Calculated properties

[a thermal average over PBEsol's bands (fitted to HSE06's, with spin-orbit coupling)] ZnTe (zinc telluride), carriers: holes: valence-band conductivity effective mass based on HSE06 bands = 0.465 m₀